DFT results

Compound & Symmetry & Case & Method & Heat of formation [eV atom⁻¹] & measured \\
\hline
Ca$_{5}$Ag$_{2}$Sb & No. 140 & - & r2SCAN+rVV10 & -0.52 & - \\
BaPtAl$_{3}$ & No. 107 & - & DFT (r2SCAN) & -0.65 & - \\
Sr$_{3}$LaSc$_{8}$O$_{16}$ & No. 6 & - & DFT (r2SCAN) & -3.63 & - \\
CuTi$_{40}$C$_{10}$N$_{25}$ & No. 12 & no spin & DFT (r2SCAN) & -1.57 & - \\
NaTiS$_{4}$ & No. 15 & - & DFT (r2SCAN) & -1.01 & - \\
Ti$_{3}$Pt$_{2}$C$_{2}$ & No. 166 & - & revTPSS & -0.84 & - \\
Y$_{4}$N$_{2}$Te$_{3}$ & No. 52 & - & DFT (r2SCAN) & -1.82 & - \\
Ca$_{2}$Si$_{3}$O$_{8}$ & No. 14 & - & DFT (r2SCAN) & -3.17 & - \\
LiTiTa$_{3}$N$_{5}$ & No. 5 & - & DFT (r2SCAN) & -1.46 & - \\
LiY2I3 & I4/mmm & - & DFT (r2SCAN) & -1.12 & - \\
Tl2WO4 & P-3m1 & - & r2SCAN+rVV10 & -1.75 & Tl2WO4 (phase not stated): formation enthalpy = -1159 kJ/mol, or -1.716 eV/atom (298 K) \\
dysprosium sesquioxide & No. 166 & - & DFT (r2SCAN) & -3.71 & Dy2O3 (cubic, Ia-3): formation enthalpy = -1863.2 kJ/mol (298 K) \\
copper(II) metavanadate & No. 2 & - & r2SCAN+U & -1.95 & - \\
hP6-tungsten diboride & - & - & DFT (r2SCAN) & -0.37 & - \\
Cu$_{2}$Ni$_{4}$(TeO$_{6}$)(TeO$_{3}$)$_{2}$ & No. 2 & - & r2SCAN+U & -1.11 & - \\
Sc3NiPt2 & P-3m1 & - & DFT (r2SCAN) & -1.04 & - \\
Tl$_{2}$Bi$_{2}$SnO$_{6}$ & No. 147 & - & r2SCAN+rVV10 & -1.28 & - \\
Nb$_{4}$SiC$_{2}$ & No. 63 & - & DFT (r2SCAN) & -0.67 & - \\
InMo3O6 & P1 & - & DFT (r2SCAN) & -1.75 & - \\
LiYGeSe$_{4}$ & No. 62 & - & r2SCAN+rVV10 & -1.21 & - \\
GdTi$_{4}$C$_{2}$O$_{4}$ & No. 63 & - & DFT (r2SCAN) & -2.43 & - \\
Ba6Zn2MnHfMo2O18 & Immm & - & r2SCAN+U & -2.73 & - \\
Pb$_{15}$CrS$_{32}$ & No. 79 & - & hybrid DFT (HSE06) & -0.32 & - \\
Mg$_{5}$NiPt$_{2}$O$_{8}$ & No. 123 & - & r2SCAN+U & -1.87 & - \\